Computed values

[DFT (r2SCAN)] Na₃Cr₂TiS₆ (C2/m): electron effective mass m* = 1.90 m0
[DFT (r2SCAN)] scheelite-type potassium perrhenate: electron effective mass m* = 3.40 m0
[DFT (r2SCAN)] Ca₉Fe₂N₈ (C2/m): electron effective mass m* = 4.50 m0
[r²SCAN+rVV10] Rb₅AsS₄Cl₂ (Amm2): electron effective mass m* = 1.70 m0
[r²SCAN+rVV10] C₂H₁₀ClN₂O₂P (P2₁): electron effective mass m* = 1.50 m0
[r²SCAN+rVV10] C₈H₁₂F₆N₄O₆S₂Zn (P1̄): electron effective mass m* = 16.00 m0
[r²SCAN+U] orthorhombic YbCoO₃: electron effective mass m* = 25.00 m0
[r²SCAN+rVV10] Rb₂CaCd₂S₄ (C2/m): electron effective mass m* = 0.31 m0